Computed values

TlAgNa2Br2Cl4 (space group #1)
functional: r²SCAN
mean distance from Br to its 4 nearest neighbours: 2.871 Å

Na2InSbI3Br3 (space group P1)
functional: r²SCAN
mean distance from Br to its 4 nearest neighbours: 3.091 Å